Calculated properties

adsorbate-free Al(111), surface Al atom (bonded to 8 Al, and to O of the adsorbate; level with the adsorbate-free surface's top heavy atom; one of 2 alike) beside reacted dicobalt hexacarbonyl tert-butylacetylene (rearranged), coverage 0.91 per nm²
functional: RPBE ΔSCF on r2SCAN+rVV10 geometries
remark: its lab check passed, but had no case like this; other products may be lower
Al 2p3/2 binding energy (referenced to the Fermi level, calibrated to one measured line): 73.11 eV
Al 2p3/2 core-level shift with respect to the substrate line: 0.46 eV

clean AlN(10-10), surface Al atom (bonded to 3 N, and to O of the adsorbate; level with the adsorbate-free surface's top heavy atom) beside intact adsorbed N2O, coverage 1.08 per nm²
functional: HSE06 ΔSCF on r2SCAN+rVV10 geometries
remark: its lab check passed, but had no case like this; its calibration, in a metal, may not carry over
BE(Al 2p3/2) relative to E_vac of the surface prior to adsorption (single-line experimental calibration): 78.17 eV

pristine α-Al₂O₃(0001), surface Al atom (bonded to 3 O, and to N of the adsorbate; 0.4 Å above the adsorbate-free surface's top heavy atom; Al-O 1.72 to 1.73 Å, Al-adsorbate N 1.99 Å) beside intact adsorbed Ta(NMe2)5, coverage 0.73 per nm²
functional: r2SCAN ΔSCF on r2SCAN+rVV10 geometries
remark: its lab check passed, but had no case like this; partly dissociated, with a bond stretched by over 18%; its calibration, in a metal, may not carry over; at best metastable, as a reacted form is lower
BE(Al 2p3/2) relative to E_vac of the surface prior to adsorption (single-line experimental calibration): 78.02 eV